DFT results

Crystal	Case	Theory	Remark	Result
bare ruthenium(0001)	reaction [C5H14NSi]* + TiBr4 → Br* + [C5H14NSi]TiBr3* at a full inhibitor layer of (dimethylamino)trimethylsilane (bound by SiMe3(NMe2) → SiC5H14N* + ½ H2; 1.9 per nm²), in-plane cell area 1.57 nm², pressure of the gas 10 Pa	transition-state theory on optB88-vdW//r2SCAN+rVV10	not checked against measurements; from a constrained structure, not a true saddle; the adsorbed precursor is ionized, so this holds only at about one per cell; the product can fall back, so it assumes a further step that takes 1 s; the rate leaves out the wait in a deeper state, so may be far too fast; the top may be a constrained point on the way into the layer; with estimated vibrations	log10 of the net rate per site in s⁻¹, ignoring competing reactions (250 °C) -5.2; log10 of the net rate per site in s⁻¹, ignoring competing reactions (400 °C) -7.0; log10 of the net rate per site in s⁻¹, ignoring competing reactions (550 °C) -8.1
amorphous Al₂O₃ with 7.2 OH/nm²	reaction O-H* + MoCl5 → O-MoCl4* + HCl at a full inhibitor layer of pinacolborane (bound by HBpin + H* → BC6H12O2* + H2; 2.7 per nm²), less one molecule per cell,, in-plane cell area 1.11 nm², pressure of the gas 10 Pa	transition-state theory on optB88-vdW//r2SCAN+rVV10	not checked against measurements; one patch of a glass that a learned potential made; the slab has a lower form; with estimated vibrations	log10 of the rate constant of the reaction from the adsorbed state in s⁻¹ (400 °C) 4.7
bare W(110)	reaction [C6H5O]* + HfCl4 → Cl* + [C6H5O]HfCl3* at a full inhibitor layer of phenol (bound by phenol → C6H5O* + ½ H2; 2.7 per nm²), 1.48 nm² cell, gas at 10 Pa	transition-state theory on rev-vdW-DF2//r2SCAN+rVV10	not checked against measurements; from a constrained structure, not a true saddle; the top may be a constrained point on the way into the layer; with estimated vibrations	Arrhenius activation energy of the reaction from the adsorbed state (250 °C) 0.22 eV; log10 of the rate constant of the reaction from the adsorbed state in s⁻¹ (250 °C) 11.2; log10 of the reverse rate constant in s⁻¹ (250 °C) 5.3; log10 of the forward rate per site in s⁻¹, ignoring the reverse reaction (250 °C) 2.8
amorphous Si3N4 with 4.3 NH2 and 4.3 NH per nm², carrying the product of RuCpEt(CO)2 → RuC9H10O2* (with new covalent bonds)	reaction Ru(C5H5)Et(CO)2* + H2 → RuH(C5H5)(CO)2* + C2H6, 1.16 nm² supercell	HSE06-D3(BJ)//r2SCAN+rVV10	not checked against measurements; its edge-sharing tetrahedra may be unusually reactive; one patch of a glass that a learned potential made; the reference surface relaxed to a lower form; the slab has a lower form	reaction energy (from the separated reactants to the adsorbed products) 1.37 eV; reaction energy (from the separated reactants to the separated products) 1.83 eV; reaction energy (from the separated reactants to the separated products, with the surface annealed) -0.86 eV; desorption energy of the gaseous product 0.46 eV
bare copper(111)	bis(acetylacetonato)dicarbonylruthenium adsorbed on a full inhibitor layer of aniline (bound by aniline → C6H6N* + ½ H2; 5.4 per nm²), less one molecule per cell,, in-plane cell area 1.48 nm², pressure of the gas 10 Pa	transition-state theory on r2SCAN+rVV10	not checked against measurements; with estimated vibrations	log10 of the equilibrium fractional coverage by the intact molecule, ignoring reactions (250 °C) -10.3
clean (100)-oriented TiN surface	tricarbonyl(trimethylenemethane)ruthenium adsorbed on a full inhibitor layer of acetone (bound by acetone → C3H5O* + ½ H2; 3.4 per nm²), in-plane cell area 1.78 nm², pressure of the gas 10 Pa	transition-state theory on optB88-vdW//r2SCAN+rVV10	not checked against measurements; its electronic state is in doubt; with estimated vibrations	log10 of the equilibrium fractional coverage by the intact molecule, ignoring reactions (250 °C) -8.6
methylated amorphous SiO2 (a model of SiOCH), with 2.8 Si-CH3 and 1.4 OH per nm², carrying the product of O-H* + Mo(PhEt)2 → O-Mo(PhEt)(PhEt·H)*	reaction Mo(PhEt)(PhEt·H)* + H2 → Mo(PhEt·H)(H2)* + PhEt (with the co-reactant's H-H bond parted), 1.45 nm² supercell	rev-vdW-DF2//r2SCAN+rVV10	not checked against measurements; one patch of a glass that a learned potential made; the precursor's own reaction is doubtful; the slab may have a lower form	reaction energy (from the separated reactants to the adsorbed products) 0.10 eV; reaction energy (from the separated reactants to the separated products) 0.54 eV; desorption energy of the gaseous product 0.44 eV
bare Co(0001)	reaction Mo(PhEt)2 → Mo(PhEt)* + PhEt* (Mo(PhEt)2 = bis(ethylbenzene)molybdenum), 1.47 nm² cell	RPBE//r2SCAN+rVV10	r2SCAN+rVV10 missed its lab check on barriers; a structure isn't fully relaxed; from a constrained structure, not a true saddle	transition-state energy (relative to the separated reactants) 1.22 eV